Computed values

MS1 run on In2AlPAs2 (P3m1), at 6 GPa finished: hole mass (harmonic mean over directions) = 0.193 m_e